With r²SCAN, we obtain for trigonal In₂Hf₄N₃ in No. 164 a formation energy of -1.31 eV atom⁻¹. With r²SCAN, we obtain for orthorhombic CeCoC₂ in No. 38 a formation energy of -0.32 eV atom⁻¹. With band alignment in G0W0 (on r²SCAN's bands), we obtain for trirutile Al₂TeO₆(101) surface a G₀W₀ ionisation potential (IP) of 9.00 eV and an E_vac − E_CBM (G0W0, most stable face) of 3.65 eV. Calculations on orthorhombic ZnBe₂S₃ in No. 44 with a search for surface states (r²SCAN+rVV10) (remark: may differ on a face or cut of like energy) yield a computed energy range of the band gap covered by surface states of 0.22 eV, a computed intrusion of filled surface bands into the bulk gap of 0.00 eV and a computed intrusion of empty surface bands into the bulk gap of 0.22 eV. Calculations on RbBaSnNbO6 in F-43m with r²SCAN yield a formation energy of -2.59 eV atom⁻¹. With HSE06, we obtain for orthorhombic GdLu₂H₃O₃ in No. 62 a computed minimum direct band gap of 4.45 eV and a computed Eg^SOC of 3.87 eV. With r²SCAN+U, we obtain for perovskite YFO a bulk elastic modulus of 194 GPa. With r²SCAN, we obtain for hexagonal Fe₂Co₂GaBi in No. 174 a net magnetization of 1.43 μB per atom. Calculations on orthorhombic SrNb₂O₄ in No. 62 with HSE06 yield a computed band gap of 0.00 eV. With r²SCAN, we obtain for hexagonal HfZr₂WC₄(101̄0) surface in No. 186 an electron work function of 3.76 eV. Calculations on orthorhombic Ni₈N in No. 51 with r²SCAN (remark: the magnetic order is undecided) yield a net magnetization of 0.00 μB per atom. With r²SCAN+rVV10, we obtain for cubic Tb₂CdTe₄ in No. 227 (remark: 4f moments left out) a net magnetization of 0.00 μB per atom. Calculations on orthorhombic Pd₃Pb₃Bi₄ in No. 63 with r²SCAN+rVV10 yield a V/N of 26.1 Å³/atom. Calculations on monoclinic La₃Fe₂Sb₆ in No. 13 with r²SCAN yield a max. atomic moment of 3.01 μ_B, a μ_0M_s of 0.00 T, a magnitude of the spin polarization at the Fermi level of 0.00 % and an energy of the lowest non-ferromagnetic order relative to the ferromagnetic state of -85.2 meV per magnetic atom. With r²SCAN, we obtain for monoclinic Ba₂PbUO₆ in No. 14 a density of 7.67 g/cc, an energy relative to the most stable decomposition products of 30 meV/atom and a crystal binding energy relative to isolated atoms of 5.86 eV atom⁻¹. Calculations on the (10-17) surface of MgNbO3 in R3c with r²SCAN yield a γ_surf of 1.32 J/m2. With r²SCAN+rVV10, we obtain for CsPtAu2Ga4 in P4/mmm a formation energy of -0.35 eV atom⁻¹. With r²SCAN+rVV10, we obtain for monoclinic ordered Hg₀.₅Zn₀.₅Te₀.₂₅Se₀.₇₅(210) surface in No. 5 a γ_surf of 0.39 J/m2. Calculations on orthorhombic KLaSiO₄ in No. 62 with r²SCAN yield a formation energy of -3.19 eV atom⁻¹. Calculations on chalcopyrite BeSnP₂ with HSE06 yield a net magnetization of 0.00 μB per atom. Calculations on chalcopyrite cadmium tin diphosphide with DD-r²SCANH with spin-orbit coupling yield an Eg^dir − Eg (DD-r2SCANH) of 0.00 eV. With HSE06, we obtain for AgAlO2 in P63/mmc a net magnetization of 0.00 μB per atom. Calculations on the (103) surface of HfTa2C2 in Immm with r²SCAN yield a γ_surf of 2.24 J/m2. With r²SCAN, we obtain for a neutral Hf vacancy in HfTa2Nb2W12Os2 in C2/m (Hf-rich) an E_form of 2.79 eV. Calculations on the (21-31) surface of Mg17V6O32 in R-3m with r²SCAN yield a γ_surf of 1.29 J/m2. With r²SCAN, we obtain for tetragonal Fe₇Rh₂Ga in No. 123 a V/N of 12.4 Å³/atom. With r²SCAN, we obtain for trigonal Ni₂Ga₂Ge(0001) surface in No. 164 (spin-unpolarized) a γ_surf of 0.98 J/m2. With HSE06, we obtain for BiAs3O6 in P21 a V/N of 18.5 Å³/atom. With r²SCAN, we obtain for the (111) surface of Hg2Ta2O7 in Fd-3m (remark: may be polar) a γ_surf of 1.21 J/m2. With r²SCAN, we obtain for orthorhombic NiIrSb₂ in No. 58 a bulk elastic modulus of 154 GPa. With r²SCAN, we obtain for hexagonal Mo₅P₆ in No. 187 a V/N of 14.9 Å³/atom. Calculations on hexagonal W₂RuN in No. 194 with r²SCAN yield a net magnetization of 0.00 μB per atom.